Simulation summary

When zb-AlN:Ge with Ge on 6.25% of cation sites and compensating cation vacancies on 2.08% (stress-free, one quasi-random Al44Ge3N48 cell) is calculated with DFT (LDA) (remark: not checked against measurements), the a is 4.349 Å.

When rock salt Al0.67Sc0.33N with B on 16.7% of the cation sites (stress-free, one quasi-random Al24Sc16B8N48 cell) is calculated with DFT-PBEsol (remark: not checked against measurements), the a is 4.239 Å.

When layered h-AlN (constrained flat) with 6.25 cat.% Be and charge-compensating nitrogen vacancies (2.08% of N sites) (stress-free, one quasi-random Al45Be3N47 cell) is calculated with DFT (LDA) (remark: not checked against measurements), the a is 3.263 Å and the cell parameter c is 4.104 Å.

We ran DFT-r2SCAN on ScHCl (R-3m) (remark: without dispersion, so weakly bound layers or chains may lie too far apart) and found that its unit-cell parameter a referred to hexagonal axes is 3.489 Å and its c (hexagonal axes) is 27.194 Å.

We ran DFT (LDA) on wurtzite ZnO with Mg on 33.3% of the cation sites ((0001) film at 0% biaxial strain, one quasi-random Zn32Mg16O48 cell) (remark: not checked against measurements) and found that its a is 3.205 Å and its cell parameter c is 5.118 Å.

We ran DFT (LDA) on (Zn, Hf)-codoped w-AlN with Zn on 16.7% and Hf on 16.7% of cation sites ((0001) film at +2% biaxial strain, one quasi-random Al32Zn8Hf8N48 cell) (remark: not checked against measurements) and found that its a is 3.256 Å and its cell parameter c is 4.898 Å.

In experiments on C2Y (I4/mmm), a = 3.664, c = 6.169 Å (CaC2 type, 297 K, neutron diffraction). When alpha-C₂Y is calculated with DFT-PBEsol, the lattice constant a is 3.6241 Å and the cell parameter along the c axis is 6.1499 Å.

We ran DFT-HSE06 on w-ZnO:Be with Be at 4.17% of cation sites (stress-free, one quasi-random Zn46Be2O48 cell) (remark: not checked against measurements) and found that its a is 3.224 Å and its cell parameter c is 5.184 Å.